Calculations on BaZrSn2O7 (Imma) with rigid-ion Morse (force field) (remark: without LO-TO splitting) yield a highest optical phonon frequency at Γ of 1100 cm^-1.